Zr2Si in I4/mcm, complex of a Zr vacancy defect and N in an interstitial position
functional: PBEsol + defect scattering theory
remark: not checked against measurements
Δρ_0,avg/c in the dilute limit: 65.1 μΩ cm per at.%

Al3Ni2 in P-3m1, F in an interstitial position, after kicking one nickel atom out of its site
functional: r2SCAN + defect scattering theory
remark: not checked against measurements; less reliable, as a host atom has left its site
Δρ_0,avg/c in the dilute limit: 29.2 μΩ cm per at.%
specific residual resistivity along the a axis (dilute limit): 25.4 μΩ cm per at.%
dilute-limit defect resistivity per at.% for current along c: 36.7 μΩ cm per at.%

Al2Cu in I4/mcm, complex of a Cu vacancy defect and N in an interstitial position
functional: LAK + defect scattering theory
remark: not checked against measurements
Δρ_0,avg/c in the dilute limit: 13.3 μΩ cm per at.%

TiAl2 in Cmmm, complex of an Al vacancy defect and C in an interstitial position, vacancy on the 2d Al site, in a hole beside the vacant site, with the a axis shorter than b
functional: RPBE + defect scattering theory
remark: not checked against measurements; probably only metastable against splitting into two defects
Δρ_0,avg/c in the dilute limit: 16.4 μΩ cm per at.%

Ti5Si3 in P63/mcm, interstitial Cl next to a vacancy of Ti, vacancy on the 6g Ti site
functional: r2SCAN + defect scattering theory
remark: not checked against measurements; only the initial slope, as a whole at.% may add far less
Δρ_0,avg/c in the dilute limit: 79.2 μΩ cm per at.%
specific residual resistivity along the a axis (dilute limit): 97.8 μΩ cm per at.%
dilute-limit defect resistivity per at.% for current along c: 42.0 μΩ cm per at.%

HfSi in Pnma, complex of a Hf vacancy defect and N in an interstitial position
functional: LAK + defect scattering theory
remark: not checked against measurements; only the initial slope, as a whole at.% may add far less; spin-orbit coupling would change it
Δρ_0,avg/c in the dilute limit: 127 μΩ cm per at.%

WAl5 in P6_322, complex of an Al vacancy defect and O in an interstitial position, V_Al on Wyckoff 6g
functional: RPBE + defect scattering theory
remark: not checked against measurements; only the initial slope, as a whole at.% may add far less
Δρ_0,avg/c in the dilute limit: 20.2 μΩ cm per at.%

ZrSi in Cmcm, complex of a Zr vacancy defect and C in an interstitial position
functional: RPBE + defect scattering theory
remark: not checked against measurements
Δρ_0,avg/c in the dilute limit: 82.0 μΩ cm per at.%

CoSi in P213, added Si atom, having taken the site of one Co, which it pushed off
functional: LAK + defect scattering theory
remark: not checked against measurements; only the initial slope, as a whole at.% may add far less; may not be converged with the cell's size; less reliable, as a host atom has left its site
specific residual resistivity (dilute limit): 2270 μΩ cm per at.%

Al3Zr in Pm-3m, interstitial N next to a vacancy of Al
functional: r2SCAN + defect scattering theory
remark: not checked against measurements
specific residual resistivity (dilute limit): 12.4 μΩ cm per at.%

TiSi2 in Cmcm, complex of a Ti vacancy defect and N in an interstitial position
functional: RPBE + defect scattering theory
remark: not checked against measurements
Δρ_0,avg/c in the dilute limit: 83.3 μΩ cm per at.%

LuAl2 in Fd-3m, complex of a Lu vacancy defect and O in an interstitial position
functional: r2SCAN + defect scattering theory
remark: not checked against measurements
specific residual resistivity (dilute limit): 41.2 μΩ cm per at.%

CoSi2 in Fm-3m, one added atom of iridium, having replaced one Co by kick-out, that Co pushed off its site
functional: PBEsol + defect scattering theory
remark: not checked against measurements; less reliable, as a host atom has left its site
specific residual resistivity (dilute limit): 8.69 μΩ cm per at.%

WSi2 in I4/mmm, substitutional C (C_W) in the off-centre configuration
functional: LAK + defect scattering theory
remark: not checked against measurements; only the initial slope, as a whole at.% may add far less; may not be converged with the cell's size
Δρ_0,avg/c in the dilute limit: 153 μΩ cm per at.%

Al2Sc in Fd-3m, interstitial O next to a vacancy of Al
functional: PBEsol + defect scattering theory
remark: not checked against measurements
specific residual resistivity (dilute limit): 35.2 μΩ cm per at.%